According to HSE06 on r²SCAN geometries, an O atom (bonded to 3 In; 2.57 Å from the defect) at interstitial H (charge -1; as H on metal; nearest metals In at 1.9 Å, In at 1.9 Å, In at 2.3 Å, In at 3.0 Å and Zn at 3.6 Å) in amorphous In-Zn oxide (In:Zn = 5:1) (remark: such values missed their lab check; a learned potential made the glass; usually not the lowest form at this charge) has an electric quadrupole coupling constant C_Q of the O-17 nucleus of 4.74 MHz.
At the harmonic transition-state theory on optB88-vdW//rev-vdW-DF2 level, the reaction Ru(dmbd)(CO)3* → Ru(CH3C(CH2)C(CH2)CH2)(CO)3* + H* on Ru(10-15) precovered with 1.2 dmbd per nm² (1.69 nm² cell, dmbd: 2,3-dimethylbutadiene) (remark: the same calculation in rev-vdW-DF2 missed its lab check on clean surfaces' barriers; may be too fast, as any rise to the separated fragments isn't counted) shows a log10 of the reactive sticking probability at 300 °C, assuming no blocking by the layer of 0.0.
At the rev-vdW-DF2 on r²SCAN+rVV10 geometries level, single Ca atom on freestanding 1H-MoSe₂ monolayer with an Se divacancy formed by removing the top and bottom Se atoms of one column (remark: not checked against measurements) shows a through-plane migration barrier across the sheet from the landing site of 3.75 eV.
According to RPBE on r²SCAN geometries, Pd_Si in Ni₃Si [Pm3̄m] (remark: not checked against measurements) has a dissolution energy of Pd with elemental bulk Pd and Si as reference states of 2.74 eV.
According to transition-state theory with Eckart tunneling on PW6B95-D3(BJ)//ωB97X-D3(BJ), the gas-phase proton-transfer reaction WOCl₃F + HCl → WOCl₄ + HF (remark: the same calculation in ωB97M-V missed its lab check on rates) has a log10(k∞/cm³ molecule⁻¹ s⁻¹) at 100 °C of -20.6, a log10(k∞/cm³ molecule⁻¹ s⁻¹) at 200 °C of -19.1, a log10(k∞/cm³ molecule⁻¹ s⁻¹) at 300 °C of -18.2 and a log10(k∞/cm³ molecule⁻¹ s⁻¹) at 400 °C of -17.5.
According to G0W0@ωB97X-D3(BJ)//ωB97X-D3(BJ), gaseous GaCl3(PMe3) (name: trichloro(trimethylphosphine)gallium) (remark: not checked against measurements) has an IE of occupied level 20, numbered from the top with degenerate levels merged of 26.7 eV.
According to r²SCAN, an O atom (bonded to 2 In and 1 Ga; 3.06 Å from the defect) at an O vacancy with one H 3.2 Å away (charge -1; as H on metal; the missing O was bonded to 1 In and 2 Ga; the metals nearest to the vacant site are In at 1.7 Å, Ga at 1.7 Å, Ga at 2.2 Å, Ga at 2.6 Å and Ga at 3.5 Å) in amorphous In-Ga mixed oxide with a molar In-to-Ga ratio of 1:1 (remark: not checked against measurements; a learned potential made the glass; metals trap two of the electrons, and in HSE06 such forms are almost never as stable as charge +1; includes a lasting rearrangement of the glass; without the cell's charged background, about 0.2 eV higher per unit of positive charge; with the core hole its sign may differ) has an initial-state O 1s core-level binding energy shift relative to the O average in the defect-free film of -0.45 eV and an initial-state oxygen 1s core-electron binding energy minus that of the same atom without the defect of 0.10 eV.
According to r²SCAN, Coᵢ migration in ferroelectric orthorhombic HfO₂ (path: the lowest for long-range travel along one line, charge 0) (remark: the supercell may bias an open shell's anisotropy; not checked against measurements) has a ΔP_min, lowest principal value of the transition-state elastic dipole tensor less the orientational average of the ground-state one (P > 0 for expansion) of -0.3 eV, a middle principal value of the elastic dipole difference between the transition state and the orientational average of the ground state, positive for expansion of 5.9 eV and a largest principal value of the saddle-point elastic dipole tensor relative to the orientationally averaged ground-state dipole tensor (positive for lattice expansion) of 14.8 eV.